{"formula": "(010)-oriented orthorhombic BaCa2Sn3 surface", "sg": "Cmcm", "xc": "r2SCAN", "workfunction [eV]": 1.64}